DFT results

According to r2SCAN+rVV10, BiSe2 [C2/m] has a volume per atom of 27.9 Å3/atom.

According to r2SCAN+rVV10, a chemically disordered alloy of InxGa1−xP (x = 0.492) [F-43m, No. 216] has a volume per atom of 22.6 Å3/atom.

At the r2SCAN+rVV10 level, MnGeSe4 [P2/m] shows a volume per atom of 22.1 Å3/atom.

At the r2SCAN+rVV10 level, a chemically disordered alloy of Sn(S1−xTex)2 (x = 0.0555) [P-3m1, No. 164] shows a volume per atom of 23.8 Å3/atom.